DFT results

V2Mn3Si (Cmmm); r²SCAN; states at the Fermi level: 0.33 per eV per atom
Mn3Fe2SiC (Cmcm); r²SCAN; states at the Fermi level per eV per atom of its element (Mn 3d): 0.37; states at the Fermi level per eV per atom of its element (Fe 3d): 0.46; states at the Fermi level per eV per atom of its element (Si 3p): 0.14; states at the Fermi level per eV per atom of its element (C 2p): 0.12
Li2HgPuCl8 (P2/m); r2SCAN+U; volume: 25.2 Å³/atom
NbNiIn (F-43m); r²SCAN; energy above hull: 52 meV/atom; cohesive energy: 4.67 eV/atom; density: 8.36 g/cm³